DFT results

tetragonal KLaLiO5Ta [P4/nmm] / DFT (r2SCAN) / static dielectric constant 16.9
cubic B3N2 [I-43d] / hybrid DFT (HSE06) / volume 8.7 Å³/atom
famatinite In0.25Ga0.75As / DFT (r2SCAN) / volume 24.1 Å³/atom
tetragonal Cu2NaS4V [P-42m] / hybrid DFT (HSE06) / theoretical least direct gap 2.18 eV
hexagonal AlOTi2 [P63/mmc] / r2SCAN+rVV10 / density 4.53 g/cm³ / energy above competing phases 63 meV/atom / cohesive energy 5.74 eV/atom / states at Fermi level 0.59 per eV per atom
cubic CdLa6Y [Fm-3m] / DFT (PBEsol) / shear modulus 21 GPa / Young's modulus 52 GPa
AgSn2SbTe2Se2 [Cmmm] / r2SCAN+rVV10 / shear modulus 25 GPa / Young's modulus 65 GPa
trigonal O6TaTiY [P-3], (01-12) facet / DFT (r2SCAN) / ionization potential 7.38 eV
Mg4Ta2WAu5 [P4/mmm], spin-orbit: if heavy / the Boltzmann equation for a metal (on r2SCAN's electron-phonon coupling, with PBEsol's spin-orbit correction) / phonon-limited resistivity at 300 K in r2SCAN, with any correction for spin-orbit coupling 24.00 μΩ cm / phonon-limited resistivity at 300 K along the best direction in r2SCAN, with any correction for spin-orbit coupling 17.69 μΩ cm / ratio of the highest to the lowest resistivity by direction in r2SCAN, with any correction for spin-orbit coupling 4.75 / mean free path of electrons at 300 K in r2SCAN, with any correction for spin-orbit coupling 6.5 nm / Drude lifetime of the electrons at 300 K in r2SCAN, with any correction for spin-orbit coupling 7.5 fs / resistivity at 300 K of a square wire 8 nm wide in r2SCAN, with any correction for spin-orbit coupling 27.2 μΩ cm
rhombohedral Li5Pd4Pt [R-3m] / DFT (r2SCAN) / bulk modulus 95 GPa
orthorhombic Be3N4W [Pmn21], (110) facet / DFT (r2SCAN) / surface energy 1.07 J/m2
monoclinic CN5Ti6 [C2/m] / DFT (r2SCAN) / magnetic moment 0.00 μB/atom
rhombohedral CaN2Ta [R-3m], double counting: following, bands: r2scan, kelvin: 600, wavelength: 633 / r2SCAN+DMFT at 600 K with no U on the anions / paramagnet's gap in DMFT's optics 0.0 eV / reflectance at 633 nm by DMFT 37 % / absorption coefficient at 633 nm by DMFT 32.9 per μm / weight of the conductivity under 0.5 eV by DMFT, as a share of the bands' 97 % / solar absorptance of a metal's flat surface by DMFT 50 % / daylight transmittance of a 10 nm film by DMFT 62 %
orthorhombic CoCrMgO4 [Imma] / r2SCAN+U / largest atomic moment 2.42 μB / magnetisation 0.00 T / lead of parallel spins over the best other order -14 meV per magnetic atom
tetragonal O4TaTi [P-421m] / r2SCAN+U / density 7.10 g/cm³ / energy above competing phases -46 meV/atom
orthorhombic AlB6Cr6Si2 [Cmmm] / DFT (PBEsol) / formation energy -0.50 eV/atom
monoclinic O5PdZn4 [P2/m] / DFT (r2SCAN) / bulk modulus 137 GPa
trigonal CNRe3 [P-3m1] / DFT (r2SCAN) / volume 11.2 Å³/atom
trigonal InNSZn [P3m1] / hybrid DFT (HSE06) / theoretical least direct gap 1.03 eV
Pd2InSn [Fm-3m], (211) surface / DFT (r2SCAN) / surface energy 0.73 J/m2
LaIr3O6 [C2/m] / DFT (r2SCAN) / formation energy -1.40 eV/atom
orthorhombic perovskite AgNbO3 [Pbcm] / DFT (r2SCAN) / lattice thermal conductivity along a at 300 K by the Boltzmann equation in r2SCAN 2.13 W/(m K) / lattice thermal conductivity along b at 300 K by the Boltzmann equation in r2SCAN 2.22 W/(m K) / lattice thermal conductivity along c at 300 K by the Boltzmann equation in r2SCAN 4.05 W/(m K) / free path beyond which half of the heat is carried at 300 K by the Boltzmann equation in r2SCAN 4.2 nm / mean lattice thermal conductivity with one isotope of each element at 300 K by the Boltzmann equation in r2SCAN 2.82 W/(m K) / share of the heat-carrying phonons' scattering that is by four-phonon collisions at 300 K by the Boltzmann equation in r2SCAN 11.9 %
BaCa3Se4 [R-3m], temperature: 300, bands: hse06, carriers: holes, doping: 19 / AMSET (r2SCAN's bands fitted to HSE06's, with spin-orbit coupling) / mobility of holes at 300 K by AMSET 19 cm²/(V s) / mobility of holes at 300 K by AMSET along the second-best axis 16 cm²/(V s) / share of polar phonons in the pure crystal's scattering of holes at 300 K 99 % / rate at which polar phonons scatter holes in the pure crystal at 300 K 143.3 per ps / mobility with 10¹⁹ holes per cm³ at 300 K by AMSET 34 cm²/(V s) / conductivity with 10¹⁹ holes per cm³ at 300 K by AMSET 55 S/cm
rutile-type CrO2 / r2SCAN+U / largest atomic moment 1.91 μB / magnetisation 0.82 T / size of the spin polarisation at Fermi level 100 % / lead of parallel spins over the best other order 167 meV per magnetic atom [experiment: saturation magnetisation = 0.647 T (298 K)]
ScGaAl2 [P4/mmm], spin-orbit: if heavy / phonons alone in r2SCAN, at 300 K / phonon-limited resistivity at 300 K 7.67 μΩ cm / mean free path of electrons at 300 K in r2SCAN, with any correction for spin-orbit coupling 18.3 nm
orthorhombic Br4Cl2Fe4O10PbSr6 [Pmm2] / HSE06 with spin-orbit coupling where it matters, averaged at 300 K, over all directions (remark: without spin-orbit coupling) / mean hole mass in HSE06 1.35 mₑ
orthorhombic F3H2P [Imm2] / hybrid DFT (HSE06) / theoretical least direct gap 8.13 eV
Cu9Sc5Se12 [Pm] / phonons at Γ and the response to a field (r2SCAN+rVV10) / static permittivity, as AMSET was given it 19.2 / polar phonon's effective energy 30 meV
Mo2SiS6 [P-3m1] / r2SCAN+rVV10 / volume 18.1 Å³/atom
orthorhombic O6RbTaTe [Imma], temperature: 300 / DFT (r2SCAN) / lattice thermal conductivity in its best direction at 300 K by the Boltzmann equation in r2SCAN 4.45 W/(m K) / mean lattice thermal conductivity with one isotope of each element at 300 K by the Boltzmann equation in r2SCAN 3.59 W/(m K) / share of the heat-carrying phonons' scattering that is by four-phonon collisions at 300 K by the Boltzmann equation in r2SCAN 14.5 % / free path beyond which half of the heat is carried at 300 K by the Boltzmann equation in r2SCAN 7.3 nm / lattice thermal conductivity along a at 300 K by the Boltzmann equation in r2SCAN 3.50 W/(m K) / lattice thermal conductivity along b at 300 K by the Boltzmann equation in r2SCAN 4.45 W/(m K)
tetragonal As2Cd5GeS4 [P-4m2], (100) facet / DFT (r2SCAN) / surface energy 0.48 J/m2
orthorhombic ordered Ba0.5Sr0.5ZnO2 [Amm2] / DFT (r2SCAN) / volume 14.6 Å³/atom